With r²SCAN, we obtain for interstitial C in Ti7Ta5Pd16 [P4mm] a binding energy of an extra carbon atom to the host lattice of 0.76 eV, a volume change on inserting one C atom of 7.1 Å3 and a net spin moment change of the simulation cell after inserting one carbon atom of 0.86 Bohr magnetons.
Calculations on interstitial C in D024 ZrPd3 [P63/mmc] with r²SCAN yield a binding energy of an extra carbon atom to the host lattice of -2.52 eV, a volume change on inserting one C atom of 10.3 Å3 and a net spin moment change of the simulation cell after inserting one carbon atom of 0.00 Bohr magnetons.
With r²SCAN, we obtain for the $\mathrm{C_{i}}$ defect in Ga$_{7}$Hf$_{6}$Pd$_{16}$ [Fm-3m, No. 225] a binding energy of an extra carbon atom to the host lattice of 1.58 eV, a volume change on inserting one C atom of -0.8 Å3 and a net spin moment change of the simulation cell after inserting one carbon atom of 0.00 Bohr magnetons.
Calculations on the $\mathrm{C_{i}}$ defect in Mg6Cu16Si7-type Ge$_{7}$Ni$_{16}$Ta$_{6}$ with r²SCAN yield a binding energy of an extra carbon atom to the host lattice of 2.31 eV, a volume change on inserting one C atom of 0.7 Å3 and a net spin moment change of the simulation cell after inserting one carbon atom of 0.00 Bohr magnetons.
With r²SCAN, we obtain for interstitial C in Ho6Ni13Ga3 [Cmcm] (remark: 4f moments left out) a binding energy of an extra carbon atom to the host lattice of 0.68 eV, a volume change on inserting one C atom of -2.0 Å3 and a net spin moment change of the simulation cell after inserting one carbon atom of 0.27 Bohr magnetons.
Calculations on interstitial C in Ho6Ni13Si3 [R-3m] with r²SCAN (remark: 4f moments left out) yield a binding energy of an extra carbon atom to the host lattice of 0.64 eV, a volume change on inserting one C atom of -0.2 Å3 and a net spin moment change of the simulation cell after inserting one carbon atom of 0.00 Bohr magnetons.
Calculations on the $\mathrm{C_{i}}$ defect in Ge$_{3}$Ni$_{12}$Ta [P4/mmm, No. 123] with PBEsol yield a binding energy of an extra carbon atom to the host lattice of -1.59 eV, a volume change on inserting one C atom of 8.4 Å3 and a net spin moment change of the simulation cell after inserting one carbon atom of 0.00 Bohr magnetons.
With r²SCAN, we obtain for the $\mathrm{C_{i}}$ defect in B$_{2}$La$_{2}$Pt$_{5}$ [P4/mmm, No. 123] a binding energy of an extra carbon atom to the host lattice of 0.98 eV, a volume change on inserting one C atom of 8.0 Å3 and a net spin moment change of the simulation cell after inserting one carbon atom of 0.00 Bohr magnetons.
Calculations on the $\mathrm{C_{i}}$ defect in Ni$_{4}$SnZr [F-43m, No. 216] with r²SCAN yield a binding energy of an extra carbon atom to the host lattice of -1.70 eV, a volume change on inserting one C atom of 10.0 Å3 and a net spin moment change of the simulation cell after inserting one carbon atom of 2.29 Bohr magnetons.
Calculations on the $\mathrm{C_{i}}$ defect in Ni$_{4}$ScSi [Cmmm, No. 65] with PBEsol yield a binding energy of an extra carbon atom to the host lattice of -1.60 eV, a volume change on inserting one C atom of 9.9 Å3 and a net spin moment change of the simulation cell after inserting one carbon atom of 0.00 Bohr magnetons.
Calculations on the $\mathrm{C_{i}}$ defect in Heusler Fe$_{2}$SiV with r²SCAN yield a binding energy of an extra carbon atom to the host lattice of -2.49 eV, a volume change on inserting one C atom of 10.9 Å3 and a net spin moment change of the simulation cell after inserting one carbon atom of 0.00 Bohr magnetons.
With r²SCAN, we obtain for the $\mathrm{C_{i}}$ defect in Er$_{4}$Ir$_{3}$Pt$_{9}$ [Pm-3m, No. 221] (remark: 4f moments left out) a binding energy of an extra carbon atom to the host lattice of 0.92 eV, a volume change on inserting one C atom of 6.5 Å3 and a net spin moment change of the simulation cell after inserting one carbon atom of 0.00 Bohr magnetons.
Calculations on the $\mathrm{C_{i}}$ defect in B$_{2}$Ni$_{7}$Tb$_{3}$ [P6$_{3}$/mmc, No. 194] with r²SCAN (remark: in a cell of 24 atoms) yield a binding energy of an extra carbon atom to the host lattice of -0.71 eV and a volume change on inserting one C atom of 9.9 Å3.
Calculations on the $\mathrm{C_{i}}$ defect in Ni$_{3}$Si$_{2}$ [Pnma, No. 62] with PBEsol yield a binding energy of an extra carbon atom to the host lattice of -2.57 eV, a volume change on inserting one C atom of 4.5 Å3 and a net spin moment change of the simulation cell after inserting one carbon atom of 0.00 Bohr magnetons.
With r²SCAN, we obtain for the $\mathrm{C_{i}}$ defect in TiNi3-type Pd$_{3}$Th [P6$_{3}$/mmc, No. 194] a binding energy of an extra carbon atom to the host lattice of -2.69 eV, a volume change on inserting one C atom of 12.0 Å3 and a net spin moment change of the simulation cell after inserting one carbon atom of 0.83 Bohr magnetons.
Calculations on the $\mathrm{C_{i}}$ defect in In$_{7}$Pd$_{22}$V$_{3}$ [Cmmm, No. 65] with r²SCAN yield a binding energy of an extra carbon atom to the host lattice of 1.01 eV, a volume change on inserting one C atom of 5.1 Å3 and a net spin moment change of the simulation cell after inserting one carbon atom of 2.32 Bohr magnetons.
With r²SCAN, we obtain for the $\mathrm{C_{i}}$ defect in Pd$_{16}$Si$_{7}$Ta$_{6}$ [Fm-3m, No. 225] a binding energy of an extra carbon atom to the host lattice of 2.90 eV, a volume change on inserting one C atom of 0.2 Å3 and a net spin moment change of the simulation cell after inserting one carbon atom of 0.00 Bohr magnetons.
With r²SCAN, we obtain for interstitial C in Ni9Be2Ge2As2 [Fmm2] a binding energy of an extra carbon atom to the host lattice of -2.75 eV, a volume change on inserting one C atom of 11.6 Å3 and a net spin moment change of the simulation cell after inserting one carbon atom of 0.00 Bohr magnetons.
Calculations on the $\mathrm{C_{i}}$ defect in Pd$_{3}$Zn [Pm-3m, No. 221] with r²SCAN yield a binding energy of an extra carbon atom to the host lattice of -0.78 eV, a volume change on inserting one C atom of 10.1 Å3 and a net spin moment change of the simulation cell after inserting one carbon atom of 0.00 Bohr magnetons.
With r²SCAN, we obtain for interstitial C in KPt4 [R-3m] a binding energy of an extra carbon atom to the host lattice of -0.71 eV, a volume change on inserting one C atom of 21.7 Å3 and a net spin moment change of the simulation cell after inserting one carbon atom of 0.00 Bohr magnetons.
With r²SCAN, we obtain for interstitial C in HfNi4Ag [F-43m] a binding energy of an extra carbon atom to the host lattice of -2.21 eV, a volume change on inserting one C atom of 10.1 Å3 and a net spin moment change of the simulation cell after inserting one carbon atom of 0.00 Bohr magnetons.
With r²SCAN, we obtain for the $\mathrm{C_{i}}$ defect in BaPt$_{5}$ [P6/mmm, No. 191] a binding energy of an extra carbon atom to the host lattice of -1.35 eV, a volume change on inserting one C atom of 18.0 Å3 and a net spin moment change of the simulation cell after inserting one carbon atom of 0.00 Bohr magnetons.
With r²SCAN, we obtain for interstitial C in UCo3Be2 [P6/mmm] a binding energy of an extra carbon atom to the host lattice of -1.15 eV, a volume change on inserting one C atom of 9.5 Å3 and a net spin moment change of the simulation cell after inserting one carbon atom of -0.32 Bohr magnetons.
With LDA, we obtain for the $\mathrm{C_{i}}$ defect in Hf$_{5}$Pd$_{16}$ScSi$_{7}$ [I4mm, No. 107] a binding energy of an extra carbon atom to the host lattice of 1.56 eV, a volume change on inserting one C atom of -0.3 Å3 and a net spin moment change of the simulation cell after inserting one carbon atom of 0.00 Bohr magnetons.